Simulation summary

## GaAl3PSbAs2 (Amm2)
PET-MAD-S 1.6 (machine-learned potential) results
VRH shear modulus G: 37.17 GPa
aggregate Young's modulus Y (VRH): 93.68 GPa
Γ-point frequency of the computational cell's topmost phonon branch: 383.9 cm-1
formation energy referenced to the Amm2 phases of GaAl₃PSb₃ and GaAl₃PAs₃: 15.82 meV per atom

## TaCo₂Al (#123), substitutional Cu impurity at the Co site, dopant: Cu, 6.25%
PBEsol results
lattice parameter a: 2.775 Å
length of lattice vector c: 6.511 Å
average bond length at the dopant site (13 nearest neighbors): 2.670 Å
atomic volume change ΔΩ/Ω_0: 0.496 %

## NbWMo (#42), (010) slab, d_slab = 4.5 Å
PBE results
remark: doubtful: it includes the strain energy of another functional's geometry
γ_surf: 2.77 J/m²

## Al₃InSb₄ (#215)
revTPSS results
remark: doubtful: it includes the strain energy of another functional's geometry
formation energy referenced to the F-43m phases of InSb and AlSb: 6.097 meV per atom